Computed values

At the r2SCAN with HSE06's shift level, 51La2O3-49Nb2O5 glass (mol%) (remark: a learned potential made the glass) shows a calculated optical gap E_opt from Tauc extrapolation of 4.62 eV and an index of refraction at 633 nm of 2.106.
According to r2SCAN with HSE06's shift, 64.1TiO2-28.2La2O3-7.7HfO2 glass (mol%) (remark: a learned potential made the glass) has a calculated optical gap E_opt from Tauc extrapolation of 4.57 eV and an index of refraction at 633 nm of 2.149.
According to r2SCAN with HSE06's shift, Ge14Se48Te38 glass (remark: a learned potential made the glass; this method failed a lab check: Tauc gap, between like materials) has a calculated optical gap E_opt from Tauc extrapolation of 0.999 eV.
At the r2SCAN with HSE06's shift level, 51SnO2-29GeO2-20WO3 glass (mol%) (remark: a learned potential made the glass) shows a calculated optical gap E_opt from Tauc extrapolation of 3.62 eV and an index of refraction at 633 nm of 1.946.
According to r2SCAN with HSE06's shift, 70.1SiO2-19.5K2O-10.4P2O5 glass (mol%) (remark: a learned potential made the glass) has a calculated optical gap E_opt from Tauc extrapolation of 6.49 eV and an index of refraction at 633 nm of 1.475.
According to r2SCAN with HSE06's shift, Sb21Si15Te64 glass (remark: a learned potential made the glass; this method failed a lab check: Tauc gap, between like materials) has a calculated optical gap E_opt from Tauc extrapolation of 0.945 eV.
According to r2SCAN with HSE06's shift, 43.9Bi2O3-56.1PbO glass (mol%) (remark: a learned potential made the glass) has a calculated optical gap E_opt from Tauc extrapolation of 2.81 eV and an index of refraction at 633 nm of 2.415.
At the r2SCAN with HSE06's shift level, Ge25Sb20Se55 glass (remark: a learned potential made the glass; this method failed a lab check: Tauc gap, between like materials) shows a calculated optical gap E_opt from Tauc extrapolation of 0.978 eV.